Calculated properties

At the hybrid DFT (HSE06) level, rhombohedral Au1 Pt3 Sb8 (R-3) shows a density of states within about 0.4 eV of the Fermi level of 0.257 states/eV per atom. According to DFT (LDA), the (11-20) surface of Cs2LiIrBr6 (P-3m1) (11.2 Å film) has an ionization energy of 5.25 eV.